Ni$_{3}$Cu$_{3}$Al$_{2}$ (space group #166)
functional: PBE
D$_{calc}$: 7.317 g cm⁻³
avg. NN distance r$_{NN}$: 2.480 angstrom
a-axis lattice constant: 4.058 angstrom
c-axis lattice parameter: 20.08 angstrom
mean bond length between the Al site and its 14 nearest neighbours: 2.659 angstrom